crystal; space group; method; result
RbTl2TaBr8; P2/m; r2SCAN+rVV10; "hole mass (at 2° from c) 0.65 m_e; hole mass (along b) 0.99 m_e; hole mass (at 2° from the normal to the bc plane) 9.1 m_e"
CaPd3Cu8; P3m1; r2SCAN; states at the Fermi level 0.34 per eV per atom